Q: What does r2SCAN give for Te$_{2}$O$_{2}$SeS (Pm, #6) (remark: doubtful: it includes the strain energy of another functional's geometry)?
A: The energy relative to the composition-weighted average of TeOSe and TeOS in their P21/m forms is 2.626 meV per atom.

Task: estimate the HSE06+D3 result for Te4O4Se3S (Cm).
Answer: energy relative to the composition-weighted average of TeOSe and TeOS in their P21/m forms 0.703 meV per atom